{"compound": "O vacancy with 2 added F near the interface of Al₂O₃ on Ga-terminated GaAs(001)", "system": "0.1 Å into the amorphous Al2O3 from interface 1, the upper cation-terminated (001) face of GaAs against Al2O3", "method": "DFT-HSE06", "remark": "one site in one model; includes a wider rearrangement of the stack; a lower structure may be missing; not checked against measurements", "binding energy (positive if bound) relative to 2 separate atoms of interstitial F 5.5 Å into the amorphous Al2O3 (Fermi level at the VBM of GaAs) [eV]": 1.35, "binding energy (positive if bound) relative to 2 separate atoms of interstitial F 5.5 Å into the amorphous Al2O3 (Fermi level at mid-gap of GaAs) [eV]": 1.35, "binding energy (positive if bound) relative to 2 separate atoms of interstitial F 5.5 Å into the amorphous Al2O3 (Fermi level at the CBM of GaAs) [eV]": 1.35}